DFT results

compound; symmetry; system; method; remark; result
pair of neutral Cu and Y atoms in vacuum; -; lowest electronic state found, relative to the separate atoms; scalar-relativistic LDA; not checked against measurements; "interaction energy at a separation of 0.25 Å 11414.5 eV; interaction energy at a separation of 0.3 Å 7372.8 eV; interaction energy at a separation of 0.35 Å 4919.1 eV; interaction energy at a separation of 0.4 Å 3430.9 eV; interaction energy at a separation of 0.45 Å 2446.1 eV; interaction energy at a separation of 0.5 Å 1783.0 eV"
oxygen vacancy with 2 incorporated fluorine atoms near the interface of amorphous Al2O3 on amorphous InGaZnO4; -; 2.0 Å into the amorphous Al2O3 from interface 1; HSE06; "one site in one model; a lower structure may be missing; not checked against measurements"; "total binding energy with respect to 2 isolated F atoms (positive = stable), Fermi level at the a-InGaZnO4 valence band edge 4.43 eV; energy required to remove 2 F as free atoms, with E_F at the mid-gap of amorphous InGaZnO4 7.05 eV; total energy gain from adding 2 free F atoms, with the Fermi level at the bottom of the conduction band of amorphous InGaZnO4 9.68 eV"
InGaZnO4 in a low-density amorphous state at 4.75 g/cm³; -; "O atom (of a hydroxyl; neighbours Ga at 2.07 Å (which has 5 O), Zn at 2.15 Å (4 O), In at 2.46 Å (5 O); H at 0.970 Å; 0.97 Å from the defect) at interstitial H (charge -1; as a hydroxyl; nearest metals Ga at 2.4 Å, Zn at 2.6 Å, In at 2.8 Å, Zn at 3.3 Å and Zn at 3.4 Å)"; LAK on r²SCAN geometries; "such values missed their lab check; a learned potential made the glass; metals trap two of the electrons, and in HSE06 such forms are almost never as stable as charge +1; includes a lasting rearrangement of the glass"; "¹⁷O quadrupolar coupling constant C_Q -6.03 MHz; EFG asymmetry parameter η 0.51"
reaction Mo((CH3)3CN)(NH3)* → Mo((CH3)3CN)* + NH3* on Mo/N-terminated β-Mo2N(001); -; -; harmonic transition-state theory on RPBE//rev-vdW-DF2; the program warned about an electronic state; 300 °C reverse rate constant per site at unit coverages, log10(k/s⁻¹) 6.0
prereactive complex in the gas-phase abstraction reaction of H atoms with TiF4 forming TiF3 and HF; -; doublet; PW6B95-D3(BJ)//ωB97X-D3(BJ); not checked against measurements; enthalpy at 298 K with respect to the infinitely separated reactants -0.7 kJ/mol
the gas-phase reaction Hf(N(CH3)2)3Cp + SiH3NHSiH3 → Hf(N(SiH3)2)(N(CH3)2)2Cp + HN(CH3)2; -; "second reactant: a molecular model of an imide bridge; surface modeled: silicon nitride"; transition-state theory with Eckart tunneling on ωB97M-V//ωB97X-D3(BJ); not checked against measurements; "log10 of the ratio of reaction rate to collision rate at 100 °C in the high-pressure limit -10.2; log10 of the ratio of reaction rate to collision rate at 200 °C in the high-pressure limit -9.7; log10 of the ratio of reaction rate to collision rate at 300 °C in the high-pressure limit -9.4; log10 of the ratio of reaction rate to collision rate at 400 °C in the high-pressure limit -9.1"
Si0.5Ge0.5(100), with OH on each dimer's Si and H on its Ge, on alternate sides of the row; -; reaction OH* + BuSH → SBu* + H2O (BuSH = butanethiol), 1.22 nm² cell; optB88-vdW//r²SCAN+rVV10; "not checked against measurements; one random arrangement of the alloy"; "reaction energy with the products still adsorbed, referenced to the separated reactants -0.59 eV; ΔE_rxn (separated reactants → separated products) -0.10 eV; net reaction energy with reactants and products at infinite separation and the surface annealed -0.22 eV; desorption energy E_des of the gas-phase product 0.49 eV"
Ta2Be; I4/mcm; -; r²SCAN + Boltzmann transport; "this method missed its lab check; the mean free path is too short for Boltzmann transport to be reliable"; "electron-phonon resistivity at 373 K along [100] 47.1 μΩ-cm; phonon-limited electrical resistivity along c at 373 K 29.5 μΩ-cm; ρ_ph,avg at 373 K (average over directions) 39.3 μΩ-cm"
AlMe3 adsorbed on bare Si(100), with buckled dimers (p(2×2)); -; coverage 0.85 per nm², reacted: split into AlC2H6 (on Si) and CH3 (on Si), 1 Al-C bond opened; r²SCAN+rVV10; -; "net Bader charge of the original adsorbate species 0.01 e; vacuum level shift upon adsorption -0.19 eV"
aqueous GaCl2(H2O)-SbH2 + HCl reaction (Ga–Sb cleavage, GaSb cluster model); -; 3 further explicit waters, etchant at 1 mol/L, its parts already together, a path on which the metal first binds the new group; PBE0-D3(BJ)/SMD//B3LYP-D4; "this method missed its lab check; the metal has fewer neighbors than in many solids, so may react far more easily than its film; the metal may hold too few waters; ωB97M-V's barriers on metals are below measured ones"; "Gibbs free energy of activation ΔG‡ at 25 °C for the greatest climb from the reactants or any previously reached minimum 69.1 kJ/mol; lg(k/s⁻¹) per bond from Eyring theory at 25 °C and c(preassociated etchant) = 1 mol/L 0.7"
gas-phase ion-pair formation e⁻ + TiMeF2 → TiMeF⁺ + F⁻ + e⁻; -; -; B2GP-PLYP-D3(BJ)//ωB97X-D3(BJ); not checked against measurements; reaction threshold energy from thermochemistry at 0 K 10.33 eV
single Pt atom on suspended 1H-MoS2 monolayer with a 21.8° 5-7 tilt grain boundary having Mo-Mo bonds; -; -; r²SCAN+rVV10; this method missed its lab check; "adsorption energy at the most stable site, relative to the isolated atom (positive = bound) 5.40 eV; E_TS − E_free atom for penetration through the sheet -3.80 eV; E_f at the lowest-energy site (μ_Pt = bulk Pt) 0.71 eV; formation energy of the pass-through transition state, referenced to bulk Pt 2.31 eV; energy at the global minimum site vs. adatom on the pristine sheet -2.28 eV; saddle-point energy for permeation through the sheet, relative to an adatom on the pristine sheet -0.68 eV"
gaseous Cr(CO)3; -; -; r²SCAN-D4//PBE0-D3(BJ); a ground state's spin is unsure; "energy of the singlet relative to the quintet -20.3 kJ/mol; E_T − E_Q 19.8 kJ/mol"
P substituting for Al at the coincidence interface of Al-terminated θ-CuAl2(001) with TiN(001); -; one solute atom per 0.72 nm², matched at 1:4 surface cells, rotated by 0°, TiN strained by 0.3% and 0.3%; r2SCAN; "not checked against measurements; an idealized interface, with no sites tried inside the TiN; the solute relaxes over 1 Å off that site"; E_seg at the most stable segregation site, relative to a substitutional site in bulk CuAl2 (negative if bound) -0.37 eV
gas-phase dissociation ZrCpBr → ZrCp + Br; -; -; PBE0-D3(BJ)//ωB97X-D3(BJ); "not checked against measurements; a ground state's spin is unsure"; D_0 4.86 eV
the gas-phase dissociative electron attachment e⁻ + TiF(NH3) → Ti(NH3) + F⁻; -; -; PBE0-D3(BJ)//ωB97X-D3(BJ); "not checked against measurements; a ground state's spin is unsure"; reaction threshold energy from thermochemistry at 0 K 3.02 eV
gas-phase reaction BiH2(NiPr2) → BiH + HNiPr2; -; -; CCSD(T)//PBE0-D3(BJ); "not checked against measurements; the products need a change of spin"; one-step enthalpic barrier at 298 K 122.7 kJ/mol
zinc-blende GaP; F-43m; Sn on Ga's site; DD-RSH-CAM; -; "minimum Sn–P interatomic distance in charge state +1 2.47 Å; magnitude of the Sn displacement from its lattice site for defect charge +1 0.03 Å; minimum Sn–P interatomic distance in charge state 0 2.50 Å; magnitude of the Sn displacement from its lattice site for defect charge 0 0.21 Å; minimum Sn–P interatomic distance in charge state -1 2.53 Å; magnitude of the Sn displacement from its lattice site for defect charge -1 0.84 Å"
Si–Si scission by aqueous NH4⁺/HF2⁻ in Si(SiH3)F2-SiH3 (Si cluster model); -; 3 further explicit waters, etchant at 1 mol/L, its parts already together, associative path; ωB97M-V/C-PCM//B3LYP-D4; "this method missed its lab check; the change with temperature is unreliable; rough, as its top isn't a saddle; B3LYP-D4 and ωB97M-V disagree, so the saddle may be misplaced"; lg(k/s⁻¹) per bond from Eyring theory at 80 °C and c(preassociated etchant) = 1 mol/L 1.1
3C-SiC; #216; substitutional Mo on the Si site (Mo_Si), neutral, 2 unpaired electrons, 1e20 defects/cm³; r²SCAN + T-matrix and Boltzmann transport; "this method missed its lab check; leaves out scattering by the defect's spin or reorientation"; "average phonon-defect scattering rate at 2 THz due to the mass difference only 0.47 ns⁻¹; average phonon-defect scattering rate at 3 THz due to the mass difference only 3.3 ns⁻¹; average phonon-defect scattering rate at 4 THz due to the mass difference only 19 ns⁻¹; average phonon-defect scattering rate at 6 THz due to the mass difference only 320 ns⁻¹; average phonon-defect scattering rate at 8 THz due to the mass difference only 97 ns⁻¹; average phonon-defect scattering rate at 12 THz due to the mass difference only 56 ns⁻¹"
(Ga, Ta) co-doped monoclinic ZrO2 (P21/c) with 3.12% Ga and 3.12% Ta on the cation sites; -; stress-free, one quasi-random Zr30GaTaO64 cell; r²SCAN+rVV10; -; "mean Ga charge state from Bader partitioning, positive for electron loss 2.02 e; mean Zr charge state from Bader partitioning, positive for electron loss 2.68 e; mean Ta charge state from Bader partitioning, positive for electron loss 3.03 e; mean O charge state from Bader partitioning, positive for electron loss -1.34 e"
the gas-phase abstraction Ru(CH2CHCHCH2)(PhEt) + Cl → Ru(cyclo[C(CH2CH2)CHCHCHCHCH])(CH2CHCHCH2) + HCl; -; PhEt: ethylbenzene; ωB97M-V//ωB97X-D3(BJ); -; "κ_Eckart (highest TS, 100 °C) 1; κ_Eckart (highest TS, 200 °C) 1; κ_Eckart (highest TS, 300 °C) 1; κ_Eckart (highest TS, 400 °C) 1"
bare Mo(110) versus amorphous Si3N4 with 4.3 NH2 and 4.3 NH per nm²; -; "initial uptake of MoCl5 after the inhibitor pyrrole (100 Pa; a full layer wherever it stays), precursor at 10 Pa"; transition-state theory on r²SCAN+rVV10 (no better than guessing on published processes); "this method missed its lab check on sticking probabilities; first steps on ideal surfaces, not a film's selectivity; one patch of a glass that a learned potential made; the slab has a lower form; this approach missed its lab check on selectivity; uptake on Mo(110) is rough; uptake on Si3N4 is rough"; "log10 of the relative uptake rate on Mo(110) versus Si3N4 at 250 °C 0.0; log10 of the relative uptake rate on Mo(110) versus Si3N4 at 400 °C -0.9"
the gas-phase ion-pair formation e⁻ + AlMe2(OtBu) → AlMe2⁺ + OtBu⁻ + e⁻; -; -; r²SCAN-D4//ωB97X-D3(BJ); not checked against measurements; reaction threshold energy from thermochemistry at 0 K 9.36 eV